DFT results

ωB97M-V//r2SCAN+rVV10 run on HfF4(100) with one added HfF4 unit, reaction Hf* + PMe3(g) → Hf(PMe3)* at the added Hf atom (originally bonded to 6 F), surface unit cell of 1.52 nm² (remark: not checked against measurements) finished: ΔE of ligand uptake = -1.49 eV
r2SCAN meta-GGA run on monoclinic gallia, V_{Ga}, Ga site type: 4 × O at mean 1.84 Å, spin polarization 2 μB at q = -1 and 1 μB at q = -2, metastable minimum used for q = -1 (remark: one charge is never the lowest (negative U); such values missed their lab check) finished: accepting-mode phonon energy ħΩ for charge state -1, along the -1/-2 configuration coordinate = 30 meV, lattice relaxation energy in charge state -2, starting from the relaxed structure of charge state -1 = 0.94 eV, Huang–Rhys factor for lattice relaxation after the charge-state change -1 → -2, evaluated in charge state -2 = 20, accepting-mode phonon energy ħΩ for charge state -2, along the -1/-2 configuration coordinate = 40 meV, emission FWHM at 0 K for electron capture in charge state -1 = 0.48 eV
scalar-relativistic LDA run on Zr + Te system (two neutral atoms in free space), lowest-lying state found, classical elastic scattering, repulsive part of the interaction, vs. relative kinetic energy (remark: not checked against measurements) finished: momentum transfer cross-section σmt at a collision energy of 100 eV = 5.53 Å², momentum transfer cross-section σmt at a collision energy of 300 eV = 3.44 Å², momentum transfer cross-section σmt at a collision energy of 1000 eV = 1.88 Å², momentum transfer cross-section σmt at a collision energy of 3000 eV = 1.01 Å²
HSE06 hybrid DFT run on zinc(II) oxide (ZnO), Cu_{Zn}-V_{Zn} complex, charge -2, spin 1/2, about Cs symmetry, nucleus: Cu with 4 O at 1.82 to 2.08 Å, part of the defect and with the most spin (remark: transition-metal guests' couplings missed their lab check; the orbital term is left out, and may be large) finished: ⁶³Cu anisotropic hyperfine constant b (A∥ = a + 2b) = 284 MHz
r2SCAN meta-GGA run on O vacancy with 2 added H atoms near the amorphous Al2O3/amorphous SiO2 interface, 2.1 Å into the a-Al2O3 from interface 1 (remark: one site in one model; an unsure charge correction; a lower structure may be missing; the passivant doesn't stay bonded at the defect; not checked against measurements) finished: interstitial-H binding energy (positive if bound) relative to 2 separate H_i 2.1 Å into amorphous Al2O3, Fermi energy at the a-Al2O3 VBM = -0.64 eV
r2SCAN meta-GGA run on Ag-for-Ti substitution at the (011) twin boundary of C54-TiSi2, 3.53 at./nm² of solute, a < b < c finished: shortest Ag-Si contact = 2.74 Å, shortest Ag-Ti contact = 3.09 Å, Bader-analysis charge state of the silver solute (negative = electrons gained) = -0.14 e, normal expansion relative to the clean grain boundary = 0.07 Å
PBE0-D3(BJ) on r2SCAN+rVV10 geometries run on amorphous-phase Si2N2O, reaction Si-O + H2O → Si-OH + H-O of one molecule with one Si-O bond, one bond chosen for a low TS, 1.63 Å long, coordination 3 O + 1 N at the attacked Si and 2 Si at the leaving O, angle at that O 120° (remark: a learned potential made the glass) finished: calculated zone-centre energy gap of the cell prior to the molecule's arrival = 5.91 eV, calculated supercell band gap at Γ with the unreacted molecule nearby = 5.90 eV
r2SCAN on HSE06 geometries run on gallium(III) nitride (GaN), As_{Ga}, charge +1, spin 1/2, about C3v symmetry, nucleus: Ga with 4 N at 1.93 to 1.99 Å, 5.17 Å from the atom with the most spin, mean of 3 alike (remark: this charge is never the stable one; the isotropic part lacks core polarization; in a test radical the isotropic part was over 25% off the all-electron value) finished: isotropic hyperfine parameter a(⁶⁹Ga) = 35.8 MHz, ⁶⁹Ga anisotropic hyperfine parameter b (A∥ = a + 2b) = 3.67 MHz
LDA on r2SCAN+rVV10 geometries run on Y in place of Hf paired with a vacancy of O at the 180° domain wall on (110) in polar orthorhombic (Pca21) HfO2, with the tetragonal pattern reversed and the polar layers in register, charge +1, defect at (0, 0, 0) and (0.25, -0.25, 0.25) of the non-polar parent's cell, 3-fold O site, one defect per 73 Å² of wall, wall moving with oxygen crossing the cation plane (remark: not checked against measurements; depends on the cell's width; an upper bound; uncorrected for its images' field, which can attract the wall) finished: domain-wall step barrier through the defect, easier direction = 0.226 eV, activation energy for the domain wall to step through the defect (harder direction) = 1.122 eV, overall activation energy for the domain wall to cross the defect, easier direction = 1.271 eV, overall activation energy for the domain wall to cross the defect, harder direction = 1.271 eV
r2SCAN+rVV10 run on single-atom Na on a free-standing graphene monolayer with a 4-atom vacancy (central C + 3 first neighbours), as adsorbed, periodic sheet model with 68 atoms finished: WF, atom side = 4.23 eV
r2SCAN+rVV10 run on a single Cu adatom on two layers of pseudomorphic Ta on W(110) (remark: the added element's arrangement is assumed) finished: adatom–Ta bond length (shortest) at the most stable site = 2.56 Å, adatom height at the lowest-energy site, relative to the outermost atom of the clean surface = 1.96 Å, Bader charge at the most stable site = -0.40 e, absolute value of the Hirshfeld-projected spin moment on the adatom, most stable site = 0.00 Bohr magnetons
PBE0-D3(BJ)//ωB97X-D3(BJ) run on gas-phase dissociative ionization e⁻ + ZnEt(OSiMe3) → Zn(OSiMe3) + C2H5⁺ + 2 e⁻ (remark: not checked against measurements) finished: minimum energy thermochemically required for the reaction at 0 K = 11.05 eV
r2SCAN meta-GGA run on amorphous In-Ga-Zn oxide (In:Ga:Zn = 2:3:1), In atom (with a share of the trapped electrons; neighbours O at 2.19, 2.21, 2.22 and 2.33 Å; nearest metal In at 3.25 Å; 2.2 Å from the defect) at an O vacancy (charge 0; the missing O was bonded to 2 In and 1 Ga; nearest metals In at 2.2 Å, In at 2.3 Å, Ga at 2.9 Å, In at 3.0 Å and Zn at 3.4 Å) (remark: a learned potential made the glass; it may ionize in a larger cell) finished: change in atomic-sphere s occupancy Δns (same atom, with the defect minus without) = 0.20
r2SCAN meta-GGA run on ISF on (111) in a chemically disordered fcc Ag0.75Zn0.25 alloy, neglecting segregation (remark: this method missed its lab check) finished: fault energy per unit area = 0.7 mJ/m²
r2SCAN-D4//ωB97X-D3(BJ) run on gas-phase dissociative electron attachment e⁻ + ScMe2(OH) → ScMe2⁻ + OH (remark: not checked against measurements) finished: minimum energy thermochemically required for the reaction at 0 K = 4.63 eV
r2SCAN (VASP) run on elemental silicon (Si) (No. 227), Bi substituting for Si at the (111) coherent twin boundary, q = 0, including its carrier, as in heavily doped material finished: Bader charge on Bi at the site closest to the fault plane = -0.2 e, minimum Bi–Si separation for the site nearest the fault plane = 2.627 Å, Bi off-site displacement (site nearest the fault plane) = 0.00 Å, Bader charge of Bi far from the fault = -0.2 e, distance from Bi to its nearest Si neighbor in the bulk-like region far from the fault = 2.628 Å, Bi off-site displacement (far from the fault plane) = 0.00 Å